First-principles data

Q: What does r²SCAN-D4//ωB97X-D3(BJ) give for the dissociative (e,2e) ionization of gas-phase GaCl(NH3) to NH3⁺ and neutral GaCl (remark: not checked against measurements)?
A: The thermochemical threshold energy at 0 K is 10.36 eV.

Q: What does PBE0-D3(BJ) give for gaseous BMe2Ph?
A: The dipole moment is 0.45 D, the HOMO energy is -7.34 eV, the calculated HOMO-LUMO gap is 5.94 eV, the zero-point energy is 442.0 kJ/mol, the standard entropy at 298 K is 392 J/(mol K) and the harmonic wavenumber of the strongest infrared band is 1321 cm-1.

Task: estimate the DFT-HSE06 result for an O vacancy with added S near the interface of amorphous Al2O3 on amorphous InGaZnO4 (6.4 Å into the amorphous InGaZnO4 from interface 1) (remark: one site in one model; the glass itself may hold the carrier; its depth differs with its charge; this method missed its lab check).
Answer: transition level above valence band of amorphous InGaZnO4 (+3/+2) 0.66 eV and transition level above valence band of amorphous InGaZnO4 (+2/0) 2.15 eV

Task: estimate the scalar-relativistic r²SCAN result for an isolated pair of neutral Cr and Br atoms (lowest electronic state found).
Answer: highest occupied orbital energy (2 Å apart) -4.79 eV

Task: estimate the harmonic transition-state theory on optB88-vdW//rev-vdW-DF2 result for the reaction CCHCHCHCCHO* + O* → CCCHCHCCHO* + OH* on Mo(111) (remark: the same calculation in rev-vdW-DF2 missed its lab check on barriers).
Answer: log10 of the forward rate constant in s⁻¹ (200 °C, per site at unit coverages) 1.8, log10 of the forward rate constant in s⁻¹ (300 °C, per site at unit coverages) 3.8, log10 of the forward rate constant in s⁻¹ (400 °C, per site at unit coverages) 5.1 and log10 of the backward rate constant in s⁻¹ (300 °C, per site at unit coverages) 3.3

Q: What does LDA on r²SCAN+rVV10 geometries give for a slab model of the orthorhombic Pca21 HfO2 (101) surface (free-standing, 8 cation layers) (polar axis [001], (1×2) surface cell of 73 Å² with 3 × (OH⁻ adsorbed on the P+ surface, H⁺ on the P− surface)) (remark: not checked against measurements)?
A: The energy of the crystal that it was cut from relative to the bulk monoclinic (P21/c) phase is 48.6 meV per cation.

Q: What does B2GP-PLYP-D3(BJ)//ωB97X-D3(BJ) give for the loss of Cl⁻ from AlCl2(OCH2CF3) on gas-phase electron attachment to leave neutral AlCl(OCH2CF3) (remark: not checked against measurements)?
A: The thermochemical threshold energy at 0 K is 1.51 eV.

Q: What does scalar-relativistic r²SCAN give for an isolated pair of neutral Ga and Sb atoms (lowest electronic state found)?
A: The highest occupied orbital energy (1.3 Å apart) is -6.76 eV, the highest occupied orbital energy (1.4 Å apart) is -6.52 eV, the highest occupied orbital energy (1.5 Å apart) is -6.30 eV, the highest occupied orbital energy (1.6 Å apart) is -6.11 eV, the highest occupied orbital energy (1.8 Å apart) is -5.75 eV and the highest occupied orbital energy (2 Å apart) is -5.45 eV.

Q: What does r²SCAN+rVV10 give for one Xe atom in phosphorus-doped oxide (PSG) with 1 P per 8 Si (Si32P4O74 cell) (guest stationary in the most stable position of one cell, its centre 3 Å from the nearest atom of the empty glass, nearest guest–host pair Xe–O at 3.25 Å) (remark: the glass is a bond-switching model; bonds of the glass change; counted from a lower form of the glass)?
A: The Bader charge of Xe is 0.05 e, the largest displacement of an atom of the glass is 2.55 Å and the strain energy of the glass is 0.07 eV.

Task: estimate the r²SCAN+rVV10 result for CoCp2 adsorbed on bare AlN(10-10) (molecular adsorption, coverage 1.08 nm⁻²) (remark: partly dissociated, with a bond stretched by over 18%; a dense layer's value rather than a lone molecule's; at best metastable, as a reacted form is lower in r2SCAN+rVV10).
Answer: deformation energy of the surface 1.62 eV, deformation energy of the adsorbate 3.89 eV, interaction energy of the deformed adsorbate and surface -7.72 eV and nonlocal dispersion term of the adsorption energy -0.78 eV

Task: estimate the HSE06 on r²SCAN+rVV10 geometries result for bilayer α-In2Se3 with AcBbA BcCaB stacking (tetrahedral sides facing each other) (stacking order: bottom → top, anions: uppercase) (remark: not checked against measurements; a layer's own planes slip at some shifts, so it may keep its form only by symmetry).
Answer: calculated band gap 1.28 eV

Q: What does r²SCAN on HSE06 geometries give for a N–vacancy defect pair (N_C–V_C) in 4H-SiC [P63mc] (4H host, one h and one k site of the C sublattice, 0 charge state, spin-1/2, near-Cs symmetry)?
A: The net spin on all the C atoms is 0.36 electrons, the net spin on all the N atoms is -0.01 electrons and the net spin on all the Si atoms is 0.65 electrons.

Q: What does PBE0-D3(BJ)//ωB97X-D3(BJ) give for gaseous WS (name: tungsten monosulfide) (remark: not checked against measurements; includes a large, rough spin-orbit shift; a ground state's spin is unsure)?
A: The vertical ionization energy is 7.30 eV and the adiabatic ionization energy is 7.30 eV.

Task: estimate the LAK on r²SCAN geometries result for a Zn atom (bonded to 4 O; 4.00 Å from the defect) (the higher in coupling of 2 such) at an O vacancy (charge 0; the missing O was bonded to 3 Ga; nearest metals Ga at 1.4 Å, Ga at 1.6 Å, Ga at 2.3 Å, Ga at 3.4 Å and Zn at 3.4 Å) in non-crystalline Ga-Zn oxide of metal composition Ga:Zn = 2:1 (remark: such values missed their lab check; a learned potential made the glass).
Answer: quadrupole coupling C_Q of ⁶⁷Zn -12.0 MHz

Task: estimate the r²SCAN + SOC result for hexagonal close-packed Zn (remark: not checked against measurements).
Answer: ballistic conductance per area (across the (0001) plane) 0.837 ×10¹⁵ S/m², ballistic conductance per area (across the (10-10) plane) 0.709 ×10¹⁵ S/m², ballistic conductance per area (across the (11-20) plane) 0.758 ×10¹⁵ S/m², ballistic conductance per area (across the (10-11) plane) 0.767 ×10¹⁵ S/m² and ballistic conductance per area (mean over all planes) 0.794 ×10¹⁵ S/m²

Q: What does RPBE on rescaled r²SCAN geometries give for a freestanding 1.78 nm (101) film of MoSi2 [I4/mmm] (18-atomic-layer slab, both surfaces Si-terminated, unrelaxed spacing of 0.99 Å to the subsurface Mo layer, T = 300 K, transport along [1-1-1]) (remark: not checked against measurements)?
A: The ballistic conductance per width is 6.98 G₀/nm, the ballistic conductance per cross-sectional area is 0.301 ×10¹⁵ S/m², the ratio to the bulk's ballistic conductance per area is 2.07 and the ratio to the bulk's conductivity (at the same constant relaxation time) is 1.15.

Task: estimate the RPBE on rescaled rev-vdW-DF2 geometries result for Cl in place of one Sc atom 2.6 Å below the Sc-terminated ScSi(010) surface (axes c < a < b, Cl relaxes off the site) (remark: the same calculation in rev-vdW-DF2 missed its lab check on pure metals; run without spin, though it may be magnetic; a whole plane shifted sideways, so it may depend on the slab's size; reference state: metastable, as a structure with a displaced host atom lies over 1 eV lower).
Answer: segregation energy (from the like site 4.8 Å deep, negative if this site is favored) 0.01 eV

Q: What does a collision-limit estimate on CCSD(T)//PBE0-D3(BJ) give for the gas-phase reaction Mg(OiPr)2 → Mg(OiPr) + OiPr (remark: not checked against measurements)?
A: The log10 of an upper bound on the high-pressure rate constant in s⁻¹ (200 °C) is -26.2, the log10 of an upper bound on the high-pressure rate constant in s⁻¹ (300 °C) is -18.3 and the log10 of an upper bound on the high-pressure rate constant in s⁻¹ (400 °C) is -12.8.

Task: estimate the r²SCAN ΔSCF on r²SCAN+rVV10 geometries result for a Cl atom (bonded to B, and to Si of the surface) of intact adsorbed BCl3 on clean NiSi(010) slab (Miller indices referred to the Pnma cell with b shortest) (coverage 0.89 × 10¹⁴ cm⁻²) (remark: not checked against measurements; the thin slab distorts; the surface is metastable, as it has a lower form; at best metastable, as a reacted form is lower).
Answer: core-level Cl 2p3/2 binding-energy shift (relative to Cl bonded to B in gaseous BCl3, after adding the adsorbate-free surface's work function) -2.71 eV, initial-state part of the Cl 2p3/2 shift (relative to Cl bonded to B in gaseous BCl3, after adding the adsorbate-free surface's work function) 0.40 eV and final-state (screening) part of the Cl 2p3/2 shift (relative to Cl bonded to B in gaseous BCl3, after adding the adsorbate-free surface's work function) -3.11 eV

Q: What does PBEsol + Boltzmann transport with a constant mean free path give for HfCo3B2 [P6/mmm] (r2SCAN structure) (remark: the same calculation in r2SCAN missed its lab check; the lattice has imaginary phonons at 295 K in one or more functionals; so anisotropic that a polycrystal's value can lie far from the mean)?
A: The ordinary weak-field Hall coefficient at 295 K (negative if electron-like) (field along a) is 0.736 ×10⁻¹⁰ m³/C, the ordinary weak-field Hall coefficient at 295 K (negative if electron-like) (field along c) is -3.08 ×10⁻¹⁰ m³/C and the ordinary weak-field Hall coefficient at 295 K (negative if electron-like) (averaged over directions) is -0.538 ×10⁻¹⁰ m³/C.

Task: estimate the r²SCAN+rVV10 result for a single Cu adatom at an In-substituted A-type step of Cu(111), with every second edge atom replaced by In (remark: the adatom is metastable, as it's lower once it enters or rearranges the surface; the added element's arrangement is assumed).
Answer: energy at the step's foot relative to the terrace -0.704 eV

Q: What does HSE06 on r²SCAN geometries give for an In atom (neighbours O at 2.09, 2.11, 2.13 and 2.58 Å; H at 1.88 Å; nearest metal In at 3.37 Å; 1.88 Å from the defect) at an O vacancy holding one H (charge +1; as H on metal; the missing O was bonded to 3 In; nearest metals In at 2.0 Å, In at 2.1 Å, In at 2.8 Å, In at 3.3 Å and In at 3.7 Å) in non-crystalline In-Zn oxide of metal composition In:Zn = 2:1 (remark: such values missed their lab check, which had only other elements; a learned potential made the glass)?
A: The quadrupole coupling C_Q of ¹¹⁵In is -188 MHz and the field-gradient asymmetry η is 0.67.

Q: What does r²SCAN molecular dynamics give for the recoil ejection of F from the surface of Si(100)-(2×1), with one H on each dimer atom, then modified (H replaced by F: 6.8 per nm²) (kick along the outward normal to the F atom, which has 1 F-Si bond to the surface and is outermost, 1.18 nm² cell at 0 K, one trajectory after a recoil of 6.914 eV)?
A: The magnetic moment within the F's atomic spheres (at 6.73 fs) is 0.00 μB, the magnetic moment within the F's atomic spheres (at 14.88 fs) is 0.00 μB, the magnetic moment within the F's atomic spheres (at 25.39 fs) is 0.36 μB, the magnetic moment within the F's atomic spheres (at 36.53 fs) is 0.52 μB, the magnetic moment within the F's atomic spheres (at 53.04 fs) is 0.58 μB and the magnetic moment within the F's atomic spheres (at 72.19 fs) is 0.61 μB.

Task: estimate the rev-vdW-DF2//r²SCAN+rVV10 result for the reaction CoCp2 → C10H9Co* + H* (by C-H scission; CoCp2 = bis(cyclopentadienyl)cobalt) at a full inhibitor layer of acetylacetone (enol) (bound by Hacac → C5H7O2* + ½ H2; 2.7 per nm²) on bare Co(0001) (1.47 nm² cell) (remark: not checked against measurements; the inhibitors move aside, over an unknown barrier).
Answer: transition-state energy (relative to the separated reactants) 1.87 eV, activation barrier (from the adsorbed state) 2.46 eV and shift of the transition-state energy by the inhibitor (inhibited less uninhibited surface, each at its best site) 2.92 eV